Simulation summary

1. Al(CH3CH(CH3)O) adsorbed on Al-terminated Al3Ti(110): RPBE//rev-vdW-DF2 (remark: the same calculation in rev-vdW-DF2 missed its lab check) formation energy ΔE$_f$ with respect to solid aluminum and gaseous CH$_4$, H$_2$O and H$_2$ 1.68 eV
2. monoclinic hafnia, interstitial H complexed with substitutional Ti on the Hf site (H$_{\mathrm{i}}$–Ti$_{\mathrm{Hf}}$), charge 0, spin 1/2, about C1 symmetry, nucleus: O with 1 Ti at 2.09 Å and 3 Hf at 2.12 to 2.22 Å, 2.09 Å from the atom with the most spin: PBEsol on HSE06 geometries ¹⁷O Fermi contact term 2.30 MHz, ¹⁷O axial hyperfine parameter b with A∥ = a + 2b -4.15 MHz, ¹⁷O NQCC 0.71 MHz, Voronoi atomic spin population ρ 0.031 electrons
3. gas-phase dissociation InMe2(NiPr2)⁺ → InMe(NiPr2) + CH3⁺: ωB97M-V//ωB97X-D3(BJ) (remark: not checked against measurements) D(0 K) 5.88 eV
4. single oxygen atom adsorbed on a suspended GaS monolayer: HSE (remark: the same atoms are lower as another defect; such values missed their lab check) E(0/-1) - E$_{VBM}$ 3.42 eV, E$_{CBM}$ - E(0/-1) -0.18 eV, (0/-1) transition level referenced to vacuum -3.35 eV